First-principles data

Cr2BiAgO8 (space group I-4, tetragonal)
functional: r2SCAN
silver 4d occupation number per atom: 9.8
normalized first moment of the occupied Ag 4d projected density of states about the VBM: -0.92 eV
bismuth 6s occupation number per atom: 1.8
normalized first moment of the occupied Bi 6s projected density of states about the VBM: -8.53 eV
bismuth 6p occupation number per atom: 1.1
normalized first moment of the occupied Bi 6p projected density of states about the VBM: -4.72 eV